DFT results

HSE06 run on monoclinic HfO2, Re atom occupying a Hf lattice site (Re_Hf), net magnetization 3 μB (q = -2), 2 μB (q = -3), metastable geometry for q = -3 (remark: one charge is never the lowest (negative U); the spin is unsure; such values missed their lab check) finished: reorganization energy in charge state -2, from the optimized geometry of charge state -3 = 0.99 eV, Huang–Rhys factor in charge state -2, starting from the geometry of charge state -3 = 35, effective vibrational energy ħΩ of the charge -2 state along the -2/-3 configuration coordinate = 22 meV, reorganization energy in charge state -3, from the optimized geometry of charge state -2 = 0.80 eV, Huang–Rhys factor in charge state -3, starting from the geometry of charge state -2 = 30, effective vibrational energy ħΩ of the charge -3 state along the -2/-3 configuration coordinate = 19 meV
r2SCAN ΔSCF on r2SCAN+rVV10 geometries run on F/a-Al2O3 at 7.2 F atoms nm⁻², surface Al atom (bonded to F and 4 O, and to O of the adsorbate; 1.7 Å below the adsorbate-free surface's top heavy atom) beside intact adsorbed iPrOH, surface concentration Γ = 0.90 nm⁻² (remark: its lab check passed, but had no case like this; one small patch, and a learned potential made the glass; the surface is metastable, as it has a lower form) finished: binding energy offset of the aluminum 2p3/2 photoemission peak from the substrate's own peak = 0.66 eV, initial-state contribution to the substrate-referenced aluminum 2p3/2 binding-energy shift = 0.51 eV, final-state term of ΔE_B(Al 2p3/2) relative to the substrate peak = 0.15 eV
B3LYP-D4/C-PCM run on intermediate in the aqueous cleavage of the Si-O bond of Si(OH)3-OSn(OH)3 (a cluster model of a silicate of Sn) by OH⁻, 3 further explicit waters, etchant at 1 mol/L, associative path; at this point: adduct finished: Si–O distance to the leaving group = 1.869 angstrom
ωB97M-V//ωB97X-D3(BJ) run on Cl⁻ + WCl4(SH) dissociation channel of isolated WCl5(SH)⁻ (remark: not checked against measurements; far from the other functionals) finished: 0 K dissociation energy = 2.30 eV
HSE06 run on Cl_O in free-standing monolayer BiOCl (remark: the same atoms are lower as another defect; such sites, shapes and spins missed their lab check) finished: net spin magnetic moment (q = +1) = 0.0 μ_B, net spin magnetic moment (q = 0) = 1 μ_B, net spin magnetic moment (q = -1) = 0.0 μ_B
LAK + Boltzmann transport with a constant mean free path run on CaPtIn2 in Cmcm, r2SCAN structure, axes a < c < b (remark: the same calculation in r2SCAN missed its lab check) finished: single-band carrier concentration at 295 K from the absolute value of the mean R_H = 22.3 ×10²² cm⁻³, Hall mobility μ_H at 295 K per nanometer of mean free path = 0.181 cm² V⁻¹ s⁻¹
ωB97M-V//ωB97X-D3(BJ) run on electron-attachment-induced fragmentation of vapor-phase PtBr2(CO) into PtBr(CO)⁻ and neutral Br (remark: not checked against measurements) finished: reaction threshold energy from thermochemistry at 0 K = -1.43 eV
PW6B95-D3(BJ)//ωB97X-D3(BJ) run on precursor complex in the gas-phase ligand metathesis of NbBr5 with Al(CH3)2Cl giving NbBr4Cl and Al(CH3)2Br, singlet state (remark: not checked against measurements) finished: 298 K enthalpy referenced to the isolated reactants = -39.3 kJ/mol